[r²SCAN] FeIr4Ga3 (#146): bulk modulus = 225 GPa